Calculated properties

According to r2SCAN+rVV10, the etch step (*N)2SiF2 + HF(g) → (*N)SiF3 + *NH (HF breaking the Si-N back bond; once the site has reacted with 1 HF; the site also has a dative bond to *NH2) on β-Si3N4(0001) terminated with 6.0 NH2/nm² and 6.0 NH/nm² (1.50 nm² surface cell) has a length of the new Si-F bond in the product of 1.68 Å and a length of the new N-H bond in the product of 1.02 Å. According to r2SCAN+rVV10, the etch step (*Si)3Si(OH) + HF(g) → (*Si)2SiF(OH) + *SiH (HF breaking the Si-Si back bond) on (111) face of silicon with all top-layer atoms singly terminated by OH (1.15 nm² surface cell) has a length of the new Si-F bond in the product of 1.63 Å and a length of the new Si-H bond in the product of 1.49 Å. According to r2SCAN+rVV10, the etch step (*O)3SiH + HF(g) + H2O(g) → (*O)2SiHF + *OH + H2O(g) (HF breaking the Si-O back bond, with H2O as the proton's relay) on α-cristobalite SiO2(101) with 4.9 Si-H per nm² (1.63 nm² surface cell) has a length of the new Si-F bond in the product of 1.59 Å and a length of the new O-H bond in the product of 0.96 Å.